DFT (r2SCAN) run on zinc iodate (No. 4), T/K = 600 finished: frequency at 50% cumulative lattice thermal conductivity for 100 nm grains = 41 cm^-1, frequency at 90% cumulative lattice thermal conductivity for 100 nm grains = 143 cm^-1
DFT (r2SCAN) run on strontium diselenite (No. 2) (remark: without LO-TO splitting) finished: maximum zone-center phonon frequency (no LO-TO splitting) = 885 cm^-1
r2SCAN+rVV10 and r2SCAN run on Cs2TeI6 (Fm-3m) finished: frequency ω of the strongest infrared-active mode = 160 cm^-1, absolute infrared intensity of the most intense band = 781 km/mol, IR intensity summed over all modes = 887 km/mol, maximum polar LO phonon wavenumber = 179 cm^-1
r2SCAN with spin–orbit coupling run on CsICl2 (R-3m), electrons finished: Seebeck coefficient (1e+18 cm⁻³ doping, 600 K) = -771 μV/K, Seebeck coefficient (1e+19 cm⁻³ doping, 600 K) = -573 μV/K, Seebeck coefficient (1e+20 cm⁻³ doping, 600 K) = -376 μV/K, Seebeck coefficient (1e+21 cm⁻³ doping, 600 K) = -188 μV/K